DFT results

Crystal & Symmetry & Theory & Remark & Result \\
\hline
Cs3CoBr5 & I4/mcm & r2SCAN+rVV10 & the magnetic order is undecided & largest atomic moment 2.49 μB; magnetisation 0.10 T; lead of parallel spins over the best other order 0.0 meV per magnetic atom \\
CaLa$_{11}$In$_8$Ga$_{12}$O$_{48}$ & F222 & r2SCANh & the magnetic order is undecided & largest atomic moment 0.11 μB; magnetisation 0.01 T \\
BaHf$_7$IrO$_{16}$ & P1 & r2SCAN0 & the magnetic order is undecided & largest atomic moment 0.54 μB; magnetisation 0.04 T \\
TlSr$_{23}$Zr$_4$O$_{32}$ & Cmmm & r2SCAN0 & the magnetic order is undecided & largest atomic moment 0.21 μB; magnetisation 0.01 T \\